We ran PBEsol on r2SCAN geometries on Ca migration by the vacancy mechanism in Al3Sc (Pm-3m) (on Al's site, paired with a vacancy of Al) (remark: not checked against measurements) and found that its solute-vacancy binding energy (positive if they attract) is 0.50 eV. We ran a mean-field microkinetic model on rev-vdW-DF2 (worse than guessing on published processes) on thermal atomic layer deposition of NiAl on the Al-terminated NiAl(100) surface from Ni(EtCp)2 followed by Al(CH₃)₃ (doses: 10 Pa for 2 s then 100 Pa for 10 s, with 5 s purges) (remark: this model missed its lab check; the model has no sink for the precursor's carbon, so any that stays limits growth; saturation is unsure, as dense layers rebuild the surface; no growth of NiAl, with solid C favoured; that may be false, as this functional puts deposition too far uphill; not yet steady) and found that its net Al growth per cycle (300 °C) is 0.036 atoms/nm² and its net Ni growth per cycle (300 °C) is 0.00 atoms/nm². When an O atom (bonded to 2 In and 1 Zn; to 2 In and 2 Zn without the defect; 3.47 Å from the defect) at an O vacancy with one H 2.0 Å away (charge -1; as H on metal; the missing O was bonded to 1 In and 3 Zn; the metals nearest to the vacant site are In at 1.6 Å, Zn at 1.9 Å, Zn at 2.1 Å, Zn at 2.6 Å and Zn at 3.3 Å) in amorphous In-Zn oxide (In:Zn = 1:1) is calculated with LAK on r2SCAN geometries (remark: such values missed their lab check; a learned potential made the glass; it may ionize in a larger cell; metals trap two of the electrons, and in HSE06 such forms are almost never as stable as charge +1), the quadrupole coupling C_Q of ¹⁷O is 4.15 MHz. When the reaction CoCl₂(thf)(g) + e⁻ → CoCl(thf)(g) + Cl⁻(g) (thf: tetrahydrofuran) is calculated with r2SCAN-D4//ωB97X-D3(BJ) (remark: not checked against measurements), the thermochemical threshold energy at 0 K is 0.26 eV. When the etch step *RuO + *Cl → RuOCl(g) (the Ru is an adatom, and takes Cl from the terrace) on Cl-covered Ru(101̄0) (1.1 Cl atoms per nm² on the terrace) (0.92 nm² surface cell) is calculated with r2SCAN+rVV10 (remark: r2SCAN+rVV10's magnetism here may be an artefact; the saddle may be that of another motion), the zero-point correction to the activation barrier is -0.01 eV. When the reaction N2H4 → NHNH2* + H* (dissociative adsorption) on bare AlN(101̄0) surface (0.93 nm² surface cell) is calculated with rev-vdW-DF2//r2SCAN+rVV10 (remark: not checked against measurements), the adsorption energy before reaction (negative if bound) is -2.52 eV, the reaction energy (from the separated reactants to the product) is -3.09 eV and the reaction energy (from the separated reactants to the product, at the best site found) is -3.44 eV. We ran r2SCAN on the (S(C) + Nᵢ) complex in 4H-SiC (No. 186) (C(h) site, total magnetization 1 μ_B (q = 0) and 0 μ_B (q = -1), metastable structure at q = 0) (remark: one charge is never the lowest (negative U); such values missed their lab check) and found that its emission width at 0 K (electron capture at charge 0) is 0.48 eV and its emission width at 0 K (hole capture at charge -1) is 0.37 eV. When gaseous ScH(OiPr)2⁺ (doublet, rearranged, cation of: hydridodiisopropoxoscandium) is calculated with ωB97X-D3(BJ), the zero-point energy is 5.686 eV. We ran HISS on H-decorated O vacancy near the interface of amorphous La₂O₃ on amorphous SiO₂ (3.1 angstroms inside the La₂O₃ (amorphous) from interface 1) (remark: one site in one model; a lower structure may be missing; the passivant doesn't stay bonded at the defect; includes a wider rearrangement of the stack; its depth differs with its charge; not checked against measurements) and found that its binding energy (positive if bound) relative to a free H atom (charge +2 before and after) is 1.87 eV. We ran r2SCAN on an extra In atom in amorphous Zn2SiO4 (charge +3, mean over cells) (remark: not checked against measurements; a learned potential made the glass; a lower path may be missing) and found that its barrier to migrate 10 Å from its lowest site is 3.07 eV. When the (P(Si) + Si(Hf)) complex in zircon-type HfSiO₄ (charge 0, spin 1/2, about C1 symmetry, nucleus: Hf with 8 O at 2.11 to 2.26 Å, 6.21 Å from the atom with the most spin) is calculated with DD-PBE0 on HSE06 geometries, the net spin on the atom (in its Voronoi cell) is 0.001 electrons. When the band of the antisymmetric N-C stretch of CH3 bonded to N (the higher in wavenumber of 2 such; one mode per cell) at the reacting site after the step SiMe2(NMe2)2 → SiMe2(NMe2)* + NMe2* on pristine α-Al₂O₃(0001) (cell area 1.4 nm²) is calculated with r2SCAN+rVV10 (remark: such values missed their lab check in r2SCAN+rVV10; other bonds also changed, which the equation doesn't show; the product may have lower forms), the harmonic wavenumber is 1190 cm-1 and the harmonic wavenumber with D in place of H is 1183 cm-1. When the (Mg(Si) + N(O)) complex in α-quartz SiO₂ (lowest-energy structure taken separately for each charge) is calculated with HSE06 (remark: the supercell may bias an open shell's anisotropy; depends on the cell's size; its two charges lie on unlike sites or axes; not checked against measurements), the transition level above the valence band top at a hydrostatic volume change of -1.5% (+1/0) is 2.397 eV, the transition level above the valence band top at a hydrostatic volume change of +1.5% (+1/0) is 2.402 eV, the transition level above the valence band top at -2% biaxial strain in the (001) plane (+1/0) is 2.133 eV, the transition level above the valence band top at -1% strain under uniaxial stress along [100] in the most favourable orientation (+1/0) is 2.210 eV and the transition level above the valence band top at +1% strain under uniaxial stress along [100] in the most favourable orientation (+1/0) is 2.316 eV. We ran r2SCAN+rVV10 on the etch step (*GeH)(*Si)2Si(OH) + H2O(g) + H2O(g) → (*GeH)(*Si)Si(OH)2 + *SiH + H2O(g) (H2O breaking the Si-Si back bond, with a second H2O as the proton's relay) on Si0.5Ge0.5(100), with OH on each dimer's Si and H on its Ge, on alternate sides of the row (at the Si that starts bonded to O at 1.66, Si at 2.35, Si at 2.36 and Ge at 2.47 Å, whose 2.36 Å bond breaks, 1.22 nm² cell) (remark: one random arrangement of the alloy) and found that its change in the cell's outward dipole (at the transition state, from the surface before the step) is 0.28 e Å and its change in the cell's outward dipole (after the step, with any gaseous product gone, from the surface before the step) is -0.01 e Å. When *HCOOH → *HCOO + *H on Mo(321) predosed with chlorine to 7.2 atoms nm⁻² (surface cell area 1.11 nm²) is calculated with r2SCAN+rVV10//rev-vdW-DF2 (remark: the same calculation in rev-vdW-DF2 missed its lab check on clean surfaces' barriers; any barrier to entering the layer is left out), the energy of the transition state relative to the gas-phase reactant is -0.90 eV. When the etch step *RuCl3 + *Cl → RuCl4(g) (the Ru is an adatom, and takes Cl from the terrace) on RuAl(110) with 4.0 Cl per square nanometre adsorbed on its terrace (1.00 nm² surface cell) is calculated with r2SCAN+rVV10 (remark: a structure isn't fully relaxed; r2SCAN+rVV10's magnetism here may be an artefact; the open-shell product is less sure), the zero-point correction to the reaction energy (to the separated products) is -0.06 eV. When a Si atom (bonded to 3 Cl and Si) of intact adsorbed Si2Cl6 on HfO₂ (amorphous, 6.7 surface OH per nm²) (surface coverage 0.84 nm⁻²) is calculated with PBEsol ΔSCF on r2SCAN+rVV10 geometries (remark: not checked against measurements; one small patch, and a learned potential made the glass; at best metastable, as a reacted form is lower), the core-level Si 2p3/2 binding-energy shift (relative to Si bonded to 3 Cl and Si in gaseous Si2Cl6) is -2.69 eV. When the etch step (*Si)2(*SiI)SiI + H2O(g) → (*Si)2(*SiI)Si(OH) + HI(g) (H2O replacing I) on Si(100)-(2×1), with one I on each dimer atom (1.18 nm² cell) is calculated with rev-vdW-DF2//r2SCAN+rVV10 (remark: not checked against measurements; includes the strain of a crowded layer), the adsorption energy before reaction (negative if bound) is -0.16 eV, the reaction energy (from the separated reactants to the separated products) is 0.05 eV, the reaction energy (from the separated reactants to the adsorbed products, before desorption) is -0.27 eV and the desorption energy of the gaseous product is 0.33 eV. When the gas-phase ligand exchange HfHF3 + BH3 → HfH2F2 + BH2F is calculated with PW6B95-D3(BJ)//ωB97X-D3(BJ) (remark: not checked against measurements), the reaction enthalpy at 298 K is 77.6 kJ/mol. When AlAs (F-43m) (in tension along [221], other stresses relaxed) is calculated with r2SCAN, the distance between the Al-As neighbours that the load stretches most (at 0% tensile strain) is 2.457 Å, the distance between the Al-As neighbours that the load stretches most (at 1% tensile strain) is 2.469 Å, the distance between the Al-As neighbours that the load stretches most (at 2.5% tensile strain) is 2.488 Å, the distance between the Al-As neighbours that the load stretches most (at 5% tensile strain) is 2.522 Å, the distance between the Al-As neighbours that the load stretches most (at 7.5% tensile strain) is 2.560 Å and the distance between the Al-As neighbours that the load stretches most (at 10% tensile strain) is 2.602 Å. We ran r2SCAN+rVV10 on a shorted capacitor of tetragonal (P4mm) KNbO3 (001) between V(001) electrodes (16 cation planes thick, ending in NbO2 below and KO above, bcc V strained to fit the film, abrupt single-domain model, polarized away from the top interface, reached by spontaneous reversal from the opposite polarity, planes counted from the interface that the polarization points away from) (remark: not checked against measurements; the electrode is strained by up to 5.8%) and found that its density of states at the Fermi level in cation plane 1 is 0.028 per eV per cation, its density of states at the Fermi level in cation plane 2 is 0.47 per eV per cation, its density of states at the Fermi level in cation plane 3 is 0.0045 per eV per cation, its density of states at the Fermi level in cation plane 4 is 0.23 per eV per cation, its density of states at the Fermi level in cation plane 5 is 0.0028 per eV per cation and its density of states at the Fermi level in cation plane 6 is 0.16 per eV per cation. We ran HSE06-D3//r2SCAN+rVV10 on SiMe3Cl adsorbed on fluorinated wurtzite ZnO(0001), with 5.6 bridging F per nm² (coverage 0.92 per nm², reacted: split into SiC3H9F (with F from the surface, unbound) and Cl (on Zn), 1 Si-Cl bond opened) (remark: not checked against measurements; the slab has an unscreened polarization field; other products may be lower) and found that its reactive adsorption energy from the gas (negative if exothermic) is -2.03 eV. When the (C(B) + S(N)) complex in c-BN (lowest-energy structure taken separately for each charge) is calculated with HSE06 (remark: not checked against measurements), the relaxation volume (charge +1, Fermi level at the valence band top) is 9.3 Å³, the relaxation volume (charge +1, Fermi level at the conduction band bottom) is 9.8 Å³, the slope of the formation energy with tensile biaxial strain in the (001) plane (charge +1, Fermi level at the valence band top) is -364 meV/%, the slope of the formation energy with tensile strain under uniaxial stress along [110] (charge +1, Fermi level at the valence band top, minimum over orientations) is -225 meV/% and the slope of the formation energy with tensile strain under uniaxial stress along [110] (charge +1, Fermi level at the valence band top, maximum over orientations) is -143 meV/%. We ran HSE06 on r2SCAN geometries on interstitial Mg at the threading edge (a-type) dislocation in GaN (P63mc) (Burgers vector 1/3⟨11-20⟩, line along [0001], glide plane (1-100), core structure: 8 ring, one defect per 10.4 Å of line) (remark: the same calculation in r2SCAN missed its lab check in Si; the clean core has a lower form, which was corrected for; the core shifts or is rebuilt, so it depends on the defects' spacing) and found that its binding energy to the dislocation (positive if they attract, Fermi level at mid-gap, charge +1 at the core and +2 in the bulk) is 3.85 eV.